[r2SCAN meta-GGA] Zr3ZnN in Cmcm: mean Bader basin volume (Zr) = 16.5 Å³, mean Bader basin volume (Zn) = 23.6 Å³, mean Bader basin volume (N) = 12.5 Å³
[r2SCAN meta-GGA] In in R-3m: mean Bader basin volume (In) = 27.2 Å³
[r2SCAN meta-GGA] ScZr3C2Te2 in P3m1: mean Bader basin volume (Sc) = 10.7 Å³, mean Bader basin volume (Zr) = 13.7 Å³, mean Bader basin volume (C) = 17.0 Å³, mean Bader basin volume (Te) = 29.9 Å³
[r2SCAN meta-GGA] Zr3Ni2AuAl3 in P-62m: mean Bader basin volume (Zr) = 14.8 Å³, mean Bader basin volume (Ni) = 22.7 Å³, mean Bader basin volume (Au) = 31.0 Å³, mean Bader basin volume (Al) = 10.2 Å³
[r2SCAN meta-GGA] Ra2CeRuO6 in Fm-3m: mean Bader basin volume (Ra) = 25.1 Å³, mean Bader basin volume (Ce) = 15.1 Å³, mean Bader basin volume (Ru) = 10.6 Å³, mean Bader basin volume (O) = 13.0 Å³
[r2SCAN+U] RbEuMnO3 in Cmcm: mean Bader basin volume (Rb) = 27.8 Å³, mean Bader basin volume (Eu) = 16.4 Å³, mean Bader basin volume (Mn) = 11.6 Å³, mean Bader basin volume (O) = 18.4 Å³
[r2SCAN meta-GGA] Ba2Pt3AuZn4 in P-4m2: mean Bader basin volume (Ba) = 24.4 Å³, mean Bader basin volume (Pt) = 26.9 Å³, mean Bader basin volume (Au) = 23.9 Å³, mean Bader basin volume (Zn) = 14.6 Å³
[r2SCAN meta-GGA] Ti4FeRu in Amm2: mean Bader basin volume (Ti) = 12.0 Å³, mean Bader basin volume (Fe) = 18.4 Å³, mean Bader basin volume (Ru) = 22.4 Å³
[r2SCAN meta-GGA] Co6IrPt in P-6m2: mean Bader basin volume (Co) = 10.1 Å³, mean Bader basin volume (Ir) = 17.1 Å³, mean Bader basin volume (Pt) = 17.1 Å³
[r2SCAN meta-GGA] AuSb2P in Cm: mean Bader basin volume (Au) = 23.3 Å³, mean Bader basin volume (Sb) = 23.8 Å³, mean Bader basin volume (P) = 21.6 Å³
[r2SCAN meta-GGA] Mn2ScSe3 in C2/m: mean Bader basin volume (Mn) = 12.5 Å³, mean Bader basin volume (Sc) = 11.2 Å³, mean Bader basin volume (Se) = 28.3 Å³
[r2SCAN meta-GGA] BaCu2H4 in Cc: mean Bader basin volume (Ba) = 27.0 Å³, mean Bader basin volume (Cu) = 14.7 Å³, mean Bader basin volume (H) = 8.1 Å³
[r2SCAN meta-GGA] RbNa2TaO4 in I-42m: mean Bader basin volume (Rb) = 25.1 Å³, mean Bader basin volume (Na) = 9.3 Å³, mean Bader basin volume (Ta) = 12.1 Å³, mean Bader basin volume (O) = 19.6 Å³
[r2SCAN+U] CsCr2TiO8 in C2/m: mean Bader basin volume (Cs) = 36.0 Å³, mean Bader basin volume (Cr) = 7.6 Å³, mean Bader basin volume (Ti) = 7.0 Å³, mean Bader basin volume (O) = 17.1 Å³
[r2SCAN meta-GGA] V2Pd9Zn in P4/mmm: mean Bader basin volume (V) = 10.0 Å³, mean Bader basin volume (Pd) = 15.9 Å³, mean Bader basin volume (Zn) = 11.5 Å³
[r2SCAN+rVV10] BaPuO2(TeO3)2 in C2/m: mean Bader basin volume (Ba) = 24.1 Å³, mean Bader basin volume (Pu) = 14.2 Å³, mean Bader basin volume (Te) = 19.3 Å³, mean Bader basin volume (O) = 15.4 Å³
[r2SCAN meta-GGA] Tb5Si3C in P63/mcm: mean Bader basin volume (Tb) = 17.9 Å³, mean Bader basin volume (Si) = 31.8 Å³, mean Bader basin volume (C) = 16.9 Å³
[r2SCAN meta-GGA] Y3ScGa12 in P4/mmm: mean Bader basin volume (Y) = 15.1 Å³, mean Bader basin volume (Sc) = 11.5 Å³, mean Bader basin volume (Ga) = 20.0 Å³
[r2SCAN meta-GGA] LiBiMgF6 in P-31c: mean Bader basin volume (Li) = 2.9 Å³, mean Bader basin volume (Bi) = 17.3 Å³, mean Bader basin volume (Mg) = 4.4 Å³, mean Bader basin volume (F) = 14.8 Å³
[r2SCAN+rVV10] C7H12O2 in P21: mean Bader basin volume (C) = 7.9 Å³, mean Bader basin volume (H) = 6.6 Å³, mean Bader basin volume (O) = 15.7 Å³
[r2SCAN meta-GGA] Ni8Al2Sb in C2/m: mean Bader basin volume (Ni) = 12.7 Å³, mean Bader basin volume (Al) = 5.4 Å³, mean Bader basin volume (Sb) = 16.2 Å³
[r2SCAN meta-GGA] CuCoCr4S8 in F-43m: mean Bader basin volume (Cu) = 13.5 Å³, mean Bader basin volume (Co) = 12.7 Å³, mean Bader basin volume (Cr) = 9.5 Å³, mean Bader basin volume (S) = 21.9 Å³
[r2SCAN meta-GGA] La12Fe5C15 in P-62m: mean Bader basin volume (La) = 21.9 Å³, mean Bader basin volume (Fe) = 14.9 Å³, mean Bader basin volume (C) = 15.0 Å³
[r2SCAN+rVV10] Ba4AgZn in P4/mmm: mean Bader basin volume (Ba) = 42.5 Å³, mean Bader basin volume (Ag) = 43.5 Å³, mean Bader basin volume (Zn) = 42.6 Å³
[r2SCAN meta-GGA] Sc3IrGaAl2Ge2 in Amm2: mean Bader basin volume (Sc) = 11.5 Å³, mean Bader basin volume (Ir) = 32.9 Å³, mean Bader basin volume (Ga) = 16.5 Å³, mean Bader basin volume (Al) = 8.0 Å³, mean Bader basin volume (Ge) = 28.3 Å³
[r2SCAN+rVV10] Tl3Sc3US8 in R-3m: mean Bader basin volume (Tl) = 29.6 Å³, mean Bader basin volume (Sc) = 10.2 Å³, mean Bader basin volume (U) = 19.0 Å³, mean Bader basin volume (S) = 28.8 Å³
[r2SCAN meta-GGA] Pd3PtAg4 in Immm: mean Bader basin volume (Pd) = 16.2 Å³, mean Bader basin volume (Pt) = 18.4 Å³, mean Bader basin volume (Ag) = 15.5 Å³
[r2SCAN+rVV10] RbTlPaBr6 in P-31c: mean Bader basin volume (Rb) = 29.6 Å³, mean Bader basin volume (Tl) = 34.0 Å³, mean Bader basin volume (Pa) = 20.8 Å³, mean Bader basin volume (Br) = 42.4 Å³
[r2SCAN meta-GGA] Ba2(BO3)I in P-3m1: mean Bader basin volume (Ba) = 25.2 Å³, mean Bader basin volume (B) = 1.7 Å³, mean Bader basin volume (O) = 15.9 Å³, mean Bader basin volume (I) = 53.7 Å³
[r2SCAN+rVV10] Rb2LiYAt6 in Fm-3m: mean Bader basin volume (Rb) = 35.2 Å³, mean Bader basin volume (Li) = 4.1 Å³, mean Bader basin volume (Y) = 16.3 Å³, mean Bader basin volume (At) = 59.4 Å³
[r2SCAN meta-GGA] Zr4CoNiAs2 in Pm: mean Bader basin volume (Zr) = 14.9 Å³, mean Bader basin volume (Co) = 18.6 Å³, mean Bader basin volume (Ni) = 18.4 Å³, mean Bader basin volume (As) = 22.3 Å³
[r2SCAN+rVV10] MgInGaSe4 in I-4: mean Bader basin volume (Mg) = 6.9 Å³, mean Bader basin volume (In) = 20.8 Å³, mean Bader basin volume (Ga) = 14.6 Å³, mean Bader basin volume (Se) = 35.6 Å³